Calculated properties

Formula, Space group, Method, Remark, Energy of mixing from KIrTe2 and KIrSe2 in the R-3m structure [meV/atom]
KIrTeSe, C2/m, HSE06, doubtful: it includes the strain energy of another functional's geometry, 30.47